Ir₄W₃Ta (Pmm2, orthorhombic) by DFT (r2SCAN) → bulk modulus B 339 GPa
PbHf₁₂MgGe₄C₆ (P6̄, hexagonal) by DFT (r2SCAN) → bulk modulus B 147 GPa